First-principles data

monoclinic Ba5Sr5In2 [C2/m] by r2SCAN → Vzz at the In nucleus 10.3 ×10²¹ V/m², EFG asymmetry parameter η at the In site 0.04, In quadrupolar coupling magnitude 192 MHz, highest pure quadrupole resonance frequency of indium 32.0 MHz
monoclinic Ca2Pt2Zn [C2/c] by r2SCAN → Vzz at the Pt nucleus -37.3 ×10²¹ V/m², EFG asymmetry parameter η at the Pt site 0.65
monoclinic MgNiIr2 [C2/m] by r2SCAN → Vzz at the Ir nucleus 6.13 ×10²¹ V/m², EFG asymmetry parameter η at the Ir site 0.49, Ir quadrupolar coupling magnitude 121 MHz, highest pure quadrupole resonance frequency of iridium 62.8 MHz
orthorhombic Y3Au4Ge2Si2 [Immm] by r2SCAN → Vzz at the Au nucleus -9.74 ×10²¹ V/m², EFG asymmetry parameter η at the Au site 0.48, Au quadrupolar coupling magnitude 129 MHz, highest pure quadrupole resonance frequency of gold 66.9 MHz
Ca3Ir2Zn [R-3c] by r2SCAN → Vzz at the Ir nucleus -20.0 ×10²¹ V/m², EFG asymmetry parameter η at the Ir site 0.00
monoclinic RbAuSe2S [C2/c] by r2SCAN+rVV10 → Vzz at the Au nucleus -49.0 ×10²¹ V/m², EFG asymmetry parameter η at the Au site 0.04
NiRhPt [I4mm] by r2SCAN → Vzz at the Pt nucleus 4.23 ×10²¹ V/m², EFG asymmetry parameter η at the Pt site 0.00
monoclinic Pd3Pt2In2 [C2/m] by r2SCAN → Vzz at the Pt nucleus -5.09 ×10²¹ V/m², EFG asymmetry parameter η at the Pt site 0.26